Calculated properties

LiRuIn2 in Fm-3m / HSE06 hybrid DFT (remark: not checked against measurements) / ρλ at constant λ 9.73 ×10⁻¹⁶ Ω m²
Y<sub>3</sub>WB<sub>7</sub> in Cmcm, #63, at the r2SCAN equilibrium geometry, lattice constants ordered a < c < b / r2SCAN with spin–orbit coupling / ρ₀λ product along a (constant mean free path approximation) 53.5 ×10⁻¹⁶ Ω m² / product of bulk resistivity and electron mean free path for current along b, with constant mean free path 86.6 ×10⁻¹⁶ Ω m² / resistivity–mean free path product for transport along c, constant-λ approximation 86.5 ×10⁻¹⁶ Ω m² / ratio λ/⟨σ⟩ of mean free path to direction-averaged conductivity (constant λ) 71.8 ×10⁻¹⁶ Ω m²